Simulation summary

Q: What does PBEsol+DMFT give for FeCo2PtNi4 (Pmmm)?
A: The maximum long-time d-shell magnetic moment in the paramagnetic phase is 2.440 μB and the maximum instantaneous local moment of a d shell is 2.702 μB.

Q: What does PBEsol+DMFT give for β-MoGe2 (I4/mmm)?
A: The maximum long-time d-shell magnetic moment in the paramagnetic phase is 0.037 μB, the maximum instantaneous local moment of a d shell is 1.713 μB and the quasiparticle mass renormalization is 1.070.

Q: What does PBEsol+DMFT give for PtPdFe<sub>2</sub>Te<sub>8</sub> (C2/m)?
A: The maximum long-time d-shell magnetic moment in the paramagnetic phase is 0.847 μB, the maximum instantaneous local moment of a d shell is 1.801 μB and the quasiparticle mass renormalization is 1.658.

Task: estimate the PBEsol+DMFT result for Ir<sub>3</sub>Co<sub>4</sub>Ru (Pmmm).
Answer: maximum long-time d-shell magnetic moment in the paramagnetic phase 0.483 μB, maximum instantaneous local moment of a d shell 1.566 μB and quasiparticle mass renormalization 1.569

Task: estimate the PBEsol+DMFT result for ReTi<sub>2</sub>SSe<sub>5</sub> (Cm).
Answer: maximum long-time d-shell magnetic moment in the paramagnetic phase 0.177 μB, maximum instantaneous local moment of a d shell 1.536 μB and quasiparticle mass renormalization 1.087

Q: What does PBEsol+DMFT give for MnWSe<sub>4</sub> (C2/m)?
A: The maximum long-time d-shell magnetic moment in the paramagnetic phase is 2.807 μB and the maximum instantaneous local moment of a d shell is 3.145 μB.

Task: estimate the PBEsol+DMFT result for Ni<sub>2</sub>Co (C2/m) (-2% uniaxial strain along [010]).
Answer: maximum long-time d-shell magnetic moment in the paramagnetic phase 1.048 μB, maximum instantaneous local moment of a d shell 1.680 μB and quasiparticle mass renormalization 2.406

Q: What does PBEsol+DMFT give for Ga<sub>2</sub>MnPO<sub>8</sub> (Cmmm)?
A: The maximum long-time d-shell magnetic moment in the paramagnetic phase is 2.534 μB and the maximum instantaneous local moment of a d shell is 2.883 μB.

Task: estimate the PBEsol+DMFT result for rhombohedral Ti2RuCoSb2 (R3m) (in the Ti2FeCoSb2 lattice).
Answer: maximum long-time d-shell magnetic moment in the paramagnetic phase 0.223 μB, maximum instantaneous local moment of a d shell 1.613 μB and quasiparticle mass renormalization 1.165

Q: What does PBEsol+DMFT give for Ti2Mg3Al3 (Pmmm)?
A: The maximum long-time d-shell magnetic moment in the paramagnetic phase is 0.306 μB, the maximum instantaneous local moment of a d shell is 1.754 μB and the quasiparticle mass renormalization is 1.273.

Task: estimate the PBEsol+DMFT result for Rh<sub>2</sub>CoSe<sub>4</sub> (C2/m) (+5.4% shear strain between [001] and [010]).
Answer: maximum long-time d-shell magnetic moment in the paramagnetic phase 0.504 μB, maximum instantaneous local moment of a d shell 1.464 μB and quasiparticle mass renormalization 1.437

Task: estimate the PBEsol+DMFT result for TaMoTiO<sub>6</sub> (P-31c).
Answer: maximum long-time d-shell magnetic moment in the paramagnetic phase 2.757 μB and maximum instantaneous local moment of a d shell 2.934 μB

Q: What does PBEsol+DMFT give for Co2HfZr2S8 (C2/m) (on the lattice of Mn2HfZr2S8)?
A: The maximum long-time d-shell magnetic moment in the paramagnetic phase is 1.127 μB, the maximum instantaneous local moment of a d shell is 1.588 μB and the quasiparticle mass renormalization is 3.938.

Task: estimate the PBEsol+DMFT result for MnHg<sub>2</sub>PN<sub>4</sub> (Fmm2).
Answer: maximum long-time d-shell magnetic moment in the paramagnetic phase 3.902 μB and maximum instantaneous local moment of a d shell 4.012 μB

Q: What does PBEsol+DMFT give for NbCrP (P-62m)?
A: The maximum long-time d-shell magnetic moment in the paramagnetic phase is 0.435 μB, the maximum instantaneous local moment of a d shell is 1.972 μB and the quasiparticle mass renormalization is 1.375.

Q: What does PBEsol+DMFT give for VSnO2 (R-3m)?
A: The maximum long-time d-shell magnetic moment in the paramagnetic phase is 1.965 μB and the maximum instantaneous local moment of a d shell is 2.176 μB.

Q: What does PBEsol+DMFT give for Fe5Co6Ga (Immm)?
A: The maximum long-time d-shell magnetic moment in the paramagnetic phase is 2.429 μB and the maximum instantaneous local moment of a d shell is 2.684 μB.

Task: estimate the PBEsol+DMFT result for ZnNi<sub>2</sub>Co (P4/mmm).
Answer: maximum long-time d-shell magnetic moment in the paramagnetic phase 1.130 μB, maximum instantaneous local moment of a d shell 1.695 μB and quasiparticle mass renormalization 2.506

Q: What does PBEsol+DMFT give for Ni<sub>2</sub>CoFe<sub>5</sub> (I4/mmm) (-1% biaxial strain in the (001) plane)?
A: The maximum long-time d-shell magnetic moment in the paramagnetic phase is 1.655 μB, the maximum instantaneous local moment of a d shell is 2.324 μB and the quasiparticle mass renormalization is 3.404.

Task: estimate the PBEsol+DMFT result for Pd<sub>2</sub>PtFeMn<sub>2</sub> (P4mm) (on the lattice of Mn2FePtNi2).
Answer: maximum long-time d-shell magnetic moment in the paramagnetic phase 3.628 μB and maximum instantaneous local moment of a d shell 3.762 μB

Task: estimate the PBEsol+DMFT result for Ru2CoAl3 (P4/mmm).
Answer: maximum long-time d-shell magnetic moment in the paramagnetic phase 0.157 μB, maximum instantaneous local moment of a d shell 1.381 μB and quasiparticle mass renormalization 1.253

Task: estimate the PBEsol+DMFT result for MnRuCl6 (C2/m).
Answer: maximum long-time d-shell magnetic moment in the paramagnetic phase 4.807 μB and maximum instantaneous local moment of a d shell 4.826 μB

Task: estimate the PBEsol+DMFT result for ordered Zr<sub>0.5</sub>Ti<sub>0.5</sub>PdSi (P-4m2) (P-4m2 order with 67% unlike pairs).
Answer: maximum long-time d-shell magnetic moment in the paramagnetic phase 0.282 μB, maximum instantaneous local moment of a d shell 1.656 μB and quasiparticle mass renormalization 1.143

Q: What does PBEsol+DMFT give for TaNbNi (Fmmm)?
A: The maximum long-time d-shell magnetic moment in the paramagnetic phase is 0.131 μB, the maximum instantaneous local moment of a d shell is 1.748 μB and the quasiparticle mass renormalization is 1.105.